First-principles data

[PBEsol+DMFT] TiMoCo6 [No. 123]: largest screened d-shell local moment in the paramagnetic phase = 0.242 μ_B, max. instantaneous d moment = 1.752 μ_B, quasiparticle mass renormalisation = 1.498
[PBEsol+DMFT] SrMgTiPt2 [I-4m2]: largest screened d-shell local moment in the paramagnetic phase = 0.341 μ_B, max. instantaneous d moment = 1.661 μ_B, quasiparticle mass renormalisation = 1.178
[PBEsol+DMFT] NiZn5 [No. 155]: largest screened d-shell local moment in the paramagnetic phase = 0.034 μ_B, max. instantaneous d moment = 0.870 μ_B, quasiparticle mass renormalisation = 1.096
[PBEsol+DMFT] Ti4CO [No. 10]: largest screened d-shell local moment in the paramagnetic phase = 0.144 μ_B, max. instantaneous d moment = 1.575 μ_B, quasiparticle mass renormalisation = 1.184
[PBEsol+DMFT] Ca2RhAuN [No. 123]: largest screened d-shell local moment in the paramagnetic phase = 0.072 μ_B, max. instantaneous d moment = 1.162 μ_B, quasiparticle mass renormalisation = 1.056
[PBEsol+DMFT] eta-Mn3N2 [I4/mmm], -1.5% biaxial strain in the (001) plane: largest screened d-shell local moment in the paramagnetic phase = 4.057 μ_B, max. instantaneous d moment = 4.177 μ_B
[PBEsol+DMFT] Ta2RuV2N5 [No. 156]: largest screened d-shell local moment in the paramagnetic phase = 0.390 μ_B, max. instantaneous d moment = 1.729 μ_B, quasiparticle mass renormalisation = 1.279
[PBEsol+DMFT] alpha-V2O5 [Pmmn], +3% biaxial strain in the (100) plane: largest screened d-shell local moment in the paramagnetic phase = 0.000 μ_B, max. instantaneous d moment = 1.465 μ_B